ScV$_3$B$_8$ [No. 191], neutral vanadium-on-Sc antisite, 48-atom cell by SCAN+rVV10 -> density of states within about 0.4 eV of the Fermi level 0.350 states/eV per atom
ZrPt$_2$S$_2$Se$_4$ [No. 8], two-dimensional (2D) nanosheet, 4 layers by HSE06+D3 -> cleavage energy 0.3 J/m²
TaCu$_2$Al [No. 123], (110) facet, 4.0 Å film by r2SCAN+SOC -> calculated band gap 0.0 eV
W2S3Te, Nb substituting for W (next to 5 S and 1 Te) in a sheet, 1 in 12 by PBEsol -> substitution energy -0.6 eV